Calculations on Nb substituting for Ti in TiRuAl5 (P4/mmm) (1 in 4) with HSE yield an energy of substitution of 0.1 eV.
Calculations on a Cu_W center in scheelite strontium tungstate (I41/a, No. 88) (1 in 8) with HSE yield a calculated largest gap near E_F of 2.507 eV, a calculated highest occupied to lowest unoccupied eigenvalue gap of 2.507 eV, a net spin magnetic moment per cell of 5 Bohr magnetons and a highest spin moment of any atom of 0.908 Bohr magnetons.
Calculations on a P_Sb center (site 2 of 4) in ordered In0.8Al0.2As0.2Sb0.8 (Imm2, No. 44) (1 in 12) with revPBE0+SOC yield a calculated largest gap near E_F of 0.910 eV and a calculated highest occupied to lowest unoccupied eigenvalue gap of 0.910 eV.
With HSE, we obtain for a Si_N center in copper(I) nitride (Pm-3m, No. 221) (11.1% Si) a calculated largest gap near E_F of 0.314 eV, a calculated highest occupied to lowest unoccupied eigenvalue gap of 0.293 eV, a net spin magnetic moment per cell of 1 Bohr magnetons and a highest spin moment of any atom of 0.160 Bohr magnetons. Experimentally, undoped Cu3N (anti-ReO3, Pm-3m) has an optical gap of 1.92 eV (UV-vis absorption).